{"formula": "Sb₃S₄", "sg": "P6₃/m, #176", "xc": "PET-OMAD-S (machine-learned potential)", "bulk modulus K [GPa]": 37}
{"formula": "CrTa₂TiN₄", "sg": "R3m, #160", "xc": "PET-OMat-S (machine-learned potential)", "bulk modulus K [GPa]": 241}
{"formula": "HfGe₂Si₃N₈", "sg": "Cc, #9", "xc": "PET-MAD-S 1.6 (machine-learned potential)", "bulk modulus K [GPa]": 188}
{"formula": "In₃Ag₃Ni₄", "sg": "P2/m, #10", "xc": "MACE-MPA-0 (machine-learned potential)", "bulk modulus K [GPa]": 85}
{"formula": "TaLaSr₂O₆", "sg": "R3̄, #148", "xc": "DFT-HSE06", "bulk modulus K [GPa]": 131}
{"formula": "Pt3RuNi4", "sg": "Pmm2", "xc": "DFT-r2SCAN", "remark": "doubtful", "bulk modulus K [GPa]": 228}
{"formula": "MoLaN₂", "sg": "R3̄m, #166", "xc": "MACE-MPA-0 (machine-learned potential)", "bulk modulus K [GPa]": 201}
{"formula": "Zn₂AuEuGe", "sg": "I4mm, #107", "xc": "PET-OMat-S (machine-learned potential)", "bulk modulus K [GPa]": 66}
{"formula": "C₆H₁₀ClNPbS₂", "sg": "P1̄, #2", "xc": "PET-OMAD-S+D3(BJ) (machine-learned potential)", "bulk modulus K [GPa]": 12}
{"formula": "InAu₂Ti₃", "sg": "P4/mmm, #123", "xc": "PET-OMat-S (machine-learned potential)", "bulk modulus K [GPa]": 115}
{"formula": "ordered Cd₀.₂Zn₀.₈Se₀.₂Te₀.₈", "sg": "Cm, #8", "xc": "SevenNet-l3i5 (machine-learned potential)", "bulk modulus K [GPa]": 43}
{"formula": "ordered Al₀.₆₂₅Ga₀.₃₇₅Sb₀.₅As₀.₅", "sg": "Cm, #8", "xc": "DFT-r2SCAN", "bulk modulus K [GPa]": 58}
{"formula": "NbKS₃", "sg": "Amm2, #38", "xc": "DFT-PBEsol", "bulk modulus K [GPa]": 46}
{"formula": "Zr2MoSi2", "sg": "C2/m", "xc": "DFT-r2SCAN", "bulk modulus K [GPa]": 158}
{"formula": "PbTi₇", "sg": "I4/mmm, #139", "xc": "PET-MAD-S 1.6 (machine-learned potential)", "bulk modulus K [GPa]": 90}
{"formula": "Cr₂FeSrO₈", "sg": "P3̄m1, #164", "xc": "PET-OMat-S (machine-learned potential)", "bulk modulus K [GPa]": 59}